{"compound": "Ti", "space_group": "C2/m", "system": "Hf(Ti) defect (site 1 of 2), 1 in 36", "method": "r²SCAN", "unit cell dimension a [Å]": 5.087, "lattice constant b [Å]": 2.935, "cell parameter along the c axis [Å]": 7.234, "average nearest-neighbor distance at the 12-coordinate dopant site [Å]": 2.951, "per-atom volume change ΔV/V_0 [%]": 0.835}
{"compound": "VHf6Sb2", "space_group": "P31m", "system": "C(i)× defect, 27-atom cell, from the pure elements", "method": "MACE-MPA-0 (machine-learned potential)", "defect formation enthalpy ΔH_f [eV]": -0.94}